First-principles data

r2SCAN meta-GGA run on CaCo₂PtO₆ (Cmcm, orthorhombic), temperature: 300 finished: phonon mean free path at 50% cumulative lattice thermal conductivity at 300 K (BTE, r2SCAN) = 88.5 nm
r2SCAN meta-GGA run on BaNiF₆ (R3̄, rhombohedral), temperature: 300 finished: phonon mean free path at 50% cumulative lattice thermal conductivity at 300 K (BTE, r2SCAN) = 12.2 nm
r2SCAN meta-GGA run on Ba₂Si₃O₈ (P2₁/c, monoclinic) finished: phonon mean free path at 50% cumulative lattice thermal conductivity at 300 K (BTE, r2SCAN) = 9.8 nm, Γ_4ph/Γ_total of heat-carrying phonons at 300 K (r2SCAN, BTE) = 15 %
r2SCAN+rVV10 run on LiBaYO3 (Cmcm), temperature: 300 finished: phonon mean free path at 50% cumulative lattice thermal conductivity at 300 K (BTE, r2SCAN) = 9.9 nm
r2SCAN+rVV10 run on CsPd2Se3 (R-3m) finished: phonon mean free path at 50% cumulative lattice thermal conductivity at 300 K (BTE, r2SCAN) = 18.2 nm, isotope-pure κph at T = 300 K, averaged over directions (BTE, r2SCAN) = 1.70 W/(m K), Γ_4ph/Γ_total of heat-carrying phonons at 300 K (r2SCAN, BTE) = 12 %, max. principal κL (300 K, BTE, r2SCAN) = 2.15 W/(m K)
r2SCAN meta-GGA run on Nb3SbS6 (Cm), temperature: 300 finished: phonon mean free path at 50% cumulative lattice thermal conductivity at 300 K (BTE, r2SCAN) = 41.8 nm
r2SCAN meta-GGA run on SrTa2O6 (Pnma) finished: phonon mean free path at 50% cumulative lattice thermal conductivity at 300 K (BTE, r2SCAN) = 18.0 nm, isotope-pure κph at T = 300 K, averaged over directions (BTE, r2SCAN) = 5.08 W/(m K), Γ_4ph/Γ_total of heat-carrying phonons at 300 K (r2SCAN, BTE) = 5 %
r2SCAN meta-GGA run on La₄Y₂O₆Te₃ (I4/mmm, tetragonal), temperature: 300 finished: phonon mean free path at 50% cumulative lattice thermal conductivity at 300 K (BTE, r2SCAN) = 8.3 nm